| formula | symmetry | system | functional | remark | result |
|---|---|---|---|---|---|
| SrMg3Cu8 | No. 156 | - | mBEEF | - | mean density of states in a window of roughly ±0.4 eV centred on E_F 0.335 states/eV per atom |
| Y4S3O4 | No. 38 | As substitutional on O (AsO) (site 2 of 3), substitution level 1/12 | rev-vdW-DF2 | doubtful: it includes the strain energy of another functional's geometry | substitutional energy 8.60 eV |